formula  symmetry  functional  mean atomic volume [A^3/atom]
RbBrF2  R-3m, no. 166  vdW-DF-cx  27.8
K3VTe4  I-43m, no. 217  vdW-DF3-opt2  35.8